Simulation summary

CoSi₂ (Fm3̄m), brittle cleavage along a (111) sheet of Ta solutes occupying Co lattice sites, C1 fluorite type, Ta density 2.05 nm⁻² (1/4 planar primitive cells), cell kept neutral, split between atomic planes 1.53 Å apart, Si as the outermost layer on each side by r²SCAN (remark: not checked against measurements) => change in rigid work of separation per Ta atom relative to the pure crystal -0.46 eV, ideal cleavage strength (rigid separation) 29.5 GPa, relative shift of the maximum traction from the pure-crystal value -4.1 %
Mo (Im3̄m), brittle cleavage along a (100) sheet of Ta solutes occupying Mo lattice sites, Ta areal density 2.52 nm⁻², i.e. 1 per 4 in-plane primitive cells, uncharged cell, interlayer spacing 1.58 Å at the cut by r2SCAN+rVV10 on r2SCAN geometries (remark: not checked against measurements; may be of another magnetic state; r2SCAN probably overstates the clean faces' magnetism) => change in rigid work of separation per Ta atom relative to the pure crystal 0.14 eV, maximum traction under rigid separation (estimated at the r2SCAN peak-traction opening) 45.1 GPa, relative change in maximum cleavage stress with respect to the pristine crystal, estimated at the separation where the r²SCAN traction peaks 1.2 %
Rh (Fm3̄m), brittle cleavage along a (111) sheet of Ta solutes occupying Rh lattice sites, Ta areal density 4.0 nm⁻², i.e. 1 per 4 in-plane primitive cells, uncharged cell, interlayer spacing 2.19 Å at the cut by r²SCAN (remark: not checked against measurements; r2SCAN probably overstates the clean faces' magnetism) => change in rigid work of separation per Ta atom relative to the pure crystal 0.59 eV, ideal cleavage strength (rigid separation) 36.2 GPa, relative shift of the maximum traction from the pure-crystal value 4.8 %